r2SCAN run on LaCuOS [P4/nmm, no. 129] finished: calculated density = 6.167 g/cc, mean distance to the closest neighbouring atom = 2.381 angstrom, unit-cell parameter a = 3.977 angstrom, c = 8.530 angstrom, ⟨d⟩ from the S site to its 4 NNs = 2.405 angstrom; vs expt.: density = 6.14 g/cm³ (measured density), a = 3.993, c = 8.553 Å (ZrCuSiAs type)
PBE run on GaAuH2O4 [Pm, no. 6] finished: calculated density = 7.357 g/cc, mean distance to the closest neighbouring atom = 1.395 angstrom, unit-cell parameter a = 4.519 angstrom, lattice constant b = 3.297 angstrom, c = 5.048 angstrom, lattice parameter β (conventional cell) = 93.15 °
PBEsol run on Te2Ta2Se9 [Fdd2] finished: calculated density = 6.376 g/cc, mean distance to the closest neighbouring atom = 2.508 angstrom, unit-cell parameter a = 9.187 angstrom, lattice constant b = 34.60 angstrom, c = 8.705 angstrom, mean first-shell distance ⟨R⟩ for the Se site = 2.557 angstrom
PBE run on ordered Al0.6Ga0.4P0.6Sb0.4 [R3m, no. 160] finished: calculated density = 3.803 g/cc, mean distance to the closest neighbouring atom = 2.445 angstrom, unit-cell parameter a = 4.088 angstrom, c = 50.39 angstrom, ⟨d⟩ from the P site to its 4 NNs = 2.446 angstrom
PBE run on LuTaO4 [I-4m2, no. 119] finished: calculated density = 8.079 g/cc, mean distance to the closest neighbouring atom = 2.019 angstrom, unit-cell parameter a = 3.999 angstrom, c = 10.79 angstrom, ⟨d⟩ from the Lu site to its 4 NNs = 2.124 angstrom; vs expt.: LuTaO4 (phase not stated): density = 9.75 g/cm³
PBE run on InGaBN3 [I4mm, no. 107] finished: calculated density = 6.270 g/cc, mean distance to the closest neighbouring atom = 1.841 angstrom, unit-cell parameter a = 2.906 angstrom, c = 14.89 angstrom, ⟨d⟩ from the B site to its 5 NNs = 1.982 angstrom
PBEsol run on Ga2InAlAs4 [P3m1] finished: calculated density = 4.999 g/cc, mean distance to the closest neighbouring atom = 2.479 angstrom, unit-cell parameter a = 4.071 angstrom, c = 13.44 angstrom, ⟨d⟩ from the As site to its 4 NNs = 2.504 angstrom
PBEsol run on MnFePd6 [Fm-3m], +3% biaxial strain in the (001) plane finished: calculated density = 10.74 g/cc, mean distance to the closest neighbouring atom = 2.708 angstrom, shortest Pd nearest-neighbour distance = 2.708 angstrom, distance from Pd to its farthest first-shell neighbor = 2.800 angstrom, lattice strain Δd/d0 of the (001) planes = -3.920 %